formula, symmetry, theory, result
Cu4Ga3AlSe8, P1, r2SCAN, electron mass (at 33° from the normal to the ac plane) 0.11 m_e; electron mass (at 28° from the normal to the ab plane) 0.12 m_e; electron mass (at 11° from a) 0.12 m_e
RbAcCoO4, P21/m, r2SCAN+U, electron mass (along a) 31 m_e
Ce3AmZr4O14, R-3m, r2SCAN+U, electron mass (in the ab plane) 12 m_e
NaCuCl3, P-1, r2SCAN+rVV10, electron mass (along [011]) 35 m_e
C13H15NO3, Cc, r2SCAN+rVV10, electron mass (at 17° from [101]) 21 m_e; electron mass (at 13° from [10−1]) 31 m_e; electron mass (along b) 34 m_e
TlInMo2O8, Pnma, r2SCAN, electron mass (along b) 1.6 m_e; electron mass (along a) 9.4 m_e; electron mass (along c) 22 m_e
Ag3TaBr2Cl6, C2/m, r2SCAN+rVV10, electron mass (along b) 1.9 m_e; electron mass (at 6° from the normal to the ab plane) 2.0 m_e; electron mass (at 6° from a) 4.7 m_e
C10H6Br2, Pnma, r2SCAN+rVV10, electron mass (along c) 1.7 m_e; electron mass (along a) 2.5 m_e; electron mass (along b) 30 m_e